Calculated properties

r²SCAN ΔSCF on r²SCAN+rVV10 geometries run on dehydrated a-SiO2 (strained, exposed Si sites, 1.4 free OH nm⁻²), C atom (bonded to 3 H and N; C-N 1.45 Å; one of 3 alike) of intact adsorbed Hf(NEtMe)4, 0.69 nm⁻² coverage (remark: not checked against measurements; one small patch, and a learned potential made the glass; the surface is metastable, as it has a lower form; at best metastable, as a reacted form is lower) finished: C 1s binding-energy shift relative to gas-phase Hf(NEtMe)4 (C bonded to 3 H and N), averaged over 4 atoms of this kind = 0.30 eV, initial-state term of the C 1s BE shift, ref. C bonded to 3 H and N in gaseous Hf(NEtMe)4 (average of 4 such atoms) = 0.86 eV, C 1s CLS final-state contribution (ref. C bonded to 3 H and N, gaseous Hf(NEtMe)4, mean over 4 such atoms) = -0.56 eV